Formula	System	Functional	Remark	Bottom of the ALD process temperature window, scan of 50–400 °C [°C]
thermal ALD of Mo on Mo(110) from Mo(PhEt)2, then O2, then H2	doses: 10 Pa for 2 s then 100 Pa for 10 s then 100 Pa for 10 s, with 5 s purges, PhEt: ethylbenzene	a mean-field microkinetic model on rev-vdW-DF2 (worse than guessing on published processes)	this model missed its lab check; the model has no sink for the precursor's carbon, so any that stays limits growth; saturation is unsure, as dense layers rebuild the surface; rests on which adsorbates are assumed to crowd each other; the precursor may go on decomposing, so the real window may end far lower; the film may be impure; by-products leave only because the model's crowding weakens their binding	350
thermal ALD of Rh on Rh(211) from [RhCl(PF3)2]2, then NH3	doses: 10 Pa for 2 s then 100 Pa for 10 s, with 5 s purges	a mean-field microkinetic model on rev-vdW-DF2 (worse than guessing on published processes)	this model missed its lab check; every site acts as a step edge in the model; rests on which adsorbates are assumed to crowd each other; near this end, growth may be false, as it's under a layer whose volatility is assumed	50
Ru deposited on Ru(0001) by thermal ALD with sequential pulses of Ru(C₆H₆)(tmm) and O₃	doses: 10 Pa for 2 s then 100 Pa for 10 s, with 5 s purges, tmm: trimethylenemethane	a mean-field microkinetic model on r2SCAN+rVV10//rev-vdW-DF2 (worse than guessing on published processes)	this model missed its lab check; the model has no sink for the precursor's carbon, so any that stays limits growth	350
thermal ALD growth of Ir on the Ir(111) substrate with consecutive NH₃ and H₂ exposures after each Ir(cod)(MeCp) dose	doses: 10 Pa for 2 s then 100 Pa for 10 s then 100 Pa for 10 s, with 5 s purges, cod: 1,5-cyclooctadiene	a mean-field microkinetic model on r2SCAN+rVV10//rev-vdW-DF2 (worse than guessing on published processes)	this model missed its lab check; the model has no sink for the precursor's carbon, so any that stays limits growth	325